Calculated properties

crystal & space group & case & method & result & measured \\
\hline
B2 MgAu & Pm-3m & -1.5% biaxial strain in the (111) plane & PBE & cell length a 3.282 Å; density 10.40 g/cc; average nearest-neighbor distance 2.826 Å; d_min(Au–first shell) 2.826 Å; longest Au bond length in the first coordination shell 2.891 Å; strain along the (111) plane normal 1.052 % & unstrained MgAu (CsCl type (B2), Pm-3m): a = 3.266 Å \\
A-gadolinium oxide & - & -0.5% biaxial strain in the (0001) plane & PBEsol & cell length a 3.687 Å; cell length c 5.868 Å; density 8.713 g/cc; average nearest-neighbor distance 2.292 Å; d_min(Gd–first shell) 2.221 Å; longest Gd bond length in the first coordination shell 2.576 Å & unstrained Gd2O3 (Ia-3): density 7.4 g/cm³ (298 K) \\
PbCdSeTe & R3m & - & r2SCAN & cell length a 4.329 Å; cell length c 21.20 Å; density 7.618 g/cc; average nearest-neighbor distance 2.987 Å; d_min(Pb–first shell) 3.103 Å; longest Pb bond length in the first coordination shell 3.213 Å & - \\
Mg2NiCd2Zn & F222 & +2% uniaxial strain along [100] & r2SCAN & cell length a 5.457 Å; lattice constant b 8.586 Å; cell length c 18.36 Å; density 6.140 g/cc; average nearest-neighbor distance 2.636 Å; d_min(Cd–first shell) 2.692 Å & - \\